At the LDA level, the (100) surface of TiFe2Al5 in I4/mmm (9.8 Å film) shows a density of states within about 0.2 eV of the Fermi level of 0.797 states/eV per atom, a spin polarisation near the Fermi level of -44.11 % and a largest spin moment on one atom of 2.278 μB.

At the r2SCAN+rVV10 level, the CoAl<sub>3</sub>(0001) surface in P6<sub>3</sub>/mmc, no. 194 (film 3.7 angstroms in thickness) shows a density of states within about 0.2 eV of the Fermi level of 0.685 states/eV per atom, a spin polarisation near the Fermi level of 72.82 % and a largest spin moment on one atom of 0.588 μB.

At the LDA level, the VRh<sub>2</sub>Ga(110) surface in P4/mmm, no. 123 (film 7.9 angstroms in thickness) shows a density of states within about 0.2 eV of the Fermi level of 0.828 states/eV per atom.

At the AM05 level, the La<sub>2</sub>Pt<sub>3</sub>PdSn<sub>2</sub>(11-20) surface in P3m1, no. 156 (film 9.2 angstroms in thickness) shows a density of states within about 0.2 eV of the Fermi level of 0.609 states/eV per atom.

According to TM, the Au(11-20) surface in Fm-3m, no. 225 (film 10.3 angstroms in thickness) has a density of states within about 0.2 eV of the Fermi level of 0.324 states/eV per atom.

At the LDA level, the SrRhCoSi<sub>2</sub>(100) surface in I-4m2, no. 119 (film 8.0 angstroms in thickness) shows a density of states within about 0.2 eV of the Fermi level of 0.542 states/eV per atom.

At the LDA level, the Hf<sub>3</sub>N<sub>2</sub>(10-11) surface in R-3c, no. 167 (film 4.6 angstroms in thickness) shows a density of states within about 0.2 eV of the Fermi level of 0.478 states/eV per atom.

At the optPBE-vdW level, the Nb<sub>5</sub>W<sub>2</sub>(100) surface in I4/mmm, no. 139 (film 4.8 angstroms in thickness) shows a density of states within about 0.2 eV of the Fermi level of 0.920 states/eV per atom.

According to PBEsol, LaPdAg2In4 in R-3m has a density of states within about 0.2 eV of the Fermi level of 0.432 states/eV per atom, a shear modulus (Hill average) of 21.66 GPa, a Young's modulus (Hill average) of 59.38 GPa, an elastic constant C11 of 134.3 GPa, an elastic constant C12 of 74.44 GPa and an elastic constant C13 of 53.76 GPa.

According to WC, TaNiCu in P-6m2, no. 187 has a density of states within about 0.2 eV of the Fermi level of 0.693 states/eV per atom and a mean Fermi velocity of 4.473 10⁵ m/s.

At the PBEsol level, the Sc<sub>6</sub>C<sub>2</sub>Bi<sub>3</sub>(101) surface in I4/mmm, no. 139 (film 8.7 angstroms in thickness) shows a density of states within about 0.2 eV of the Fermi level of 0.606 states/eV per atom.

At the PBEsol level, LaAuGe in P-6m2, no. 187 shows a density of states within about 0.2 eV of the Fermi level of 0.703 states/eV per atom and a mean Fermi velocity of 3.171 10⁵ m/s.